DFT results

Within WC, cubic BTi₂ (No. 227) is found to have a near-Fermi-level density of states (DOS, window half-width ≈ 0.4 eV) of 0.878 states/eV per atom.
tetragonal N₃NbWZr (No. 107) was studied in DFT-r2SCAN, where its near-Fermi-level density of states (DOS, window half-width ≈ 0.4 eV) equals 0.467 states/eV per atom.
Within PBE+D3(BJ), trigonal MoNbS₈W₂ (No. 156) (1 GPa) (remark: doubtful) is found to have a near-Fermi-level density of states (DOS, window half-width ≈ 0.4 eV) of 0.186 states/eV per atom.
Within DFT-PBE, NaHg3O2 (Pmma) (on the lattice of InHg3O2) (remark: doubtful) is found to have a near-Fermi-level density of states (DOS, window half-width ≈ 0.4 eV) of 0.612 states/eV per atom.
Within DFT-PBE, monoclinic HfO₈Ti₂V (No. 3) (+2% strain applied along the [010] axis) (remark: doubtful) is found to have a near-Fermi-level density of states (DOS, window half-width ≈ 0.4 eV) of 0.259 states/eV per atom and a degree of spin polarisation around EF of 92.75 %.
Within rSCAN, In6NP3Sb2 (P3m1) (remark: doubtful: the k-mesh, or the interpolation on it, may be too coarse) is found to have a near-Fermi-level density of states (DOS, window half-width ≈ 0.4 eV) of 0.073 states/eV per atom.
Within SCAN, cubic manganese diselenide (No. 205) (in the ferromagnetic phase) is found to have a near-Fermi-level density of states (DOS, window half-width ≈ 0.4 eV) of 0.538 states/eV per atom, a degree of spin polarisation around EF of 9.30 % and a maximum local spin moment of 3.926 μB. Measurements on MnSe2 (cubic, Pa-3) find an ordered moment of 5 μB (for Mn, 4.2 K).
VTi3O8 (C222) (on the lattice of NbTi3O8) was studied in DFT-PBE (remark: doubtful), where its near-Fermi-level density of states (DOS, window half-width ≈ 0.4 eV) equals 0.284 states/eV per atom and its degree of spin polarisation around EF equals 93.65 %.